According to r²SCAN, (111) cleavage with In replacing Cu atoms at the fracture plane in Cu (space group Fm-3m) (1 In per 4 primitive in-plane unit cells (planar density 4.52 × 10¹⁴ cm⁻²), electrically neutral cell, fracture plane between layers 2.06 Å apart, In inside the crystal before fracture) (remark: estimated from the stress that remains) has an elongation along the sheet normal of 0.23 Å.